Computed values

| Formula | Space group | System | Method | WF [eV] |
|---|---|---|---|---|
| (010)-oriented As3 Ba1 Cu5 surface | No. 63 | - | r2SCAN | 4.29 |
| (101)-oriented Hf2 N2 Ti1 surface | No. 12 | - | r2SCAN | 2.62 |
| (211)-oriented As2 Hf1 Ni4 surface | No. 136 | no spin | r2SCAN | 4.57 |
| LiAg2F4 | Fddd | (010) surface | r2SCAN | 6.47 |
| (0001)-oriented C2 Nb2 Ti1 surface | No. 166 | - | r2SCAN | 4.73 |
| (121)-oriented orthorhombic NdNiO3 surface | - | - | r2SCAN | 5.84 |
| (0001)-oriented B1 Co3 Ge1 Y1 surface | No. 191 | - | r2SCAN | 4.01 |
| (21-31)-oriented Al3 Ir1 Zr2 surface | No. 166 | - | r2SCAN | 3.80 |
| Zr4Co4Si7 | I4/mmm | (310) surface, no spin | r2SCAN | 3.73 |
| (100)-oriented V4 Zn5 surface | No. 139 | - | r2SCAN | 3.59 |
| La3SnSi | Cmmm | (311) surface | r2SCAN | 2.97 |
| (02-21)-oriented Ni2 Si2 Zn1 surface | No. 164 | no spin | r2SCAN | 4.68 |